Simulation summary

Ge(111)/TaSi2 interface by r2SCAN meta-GGA → interface energy E_int 2.02 J m-2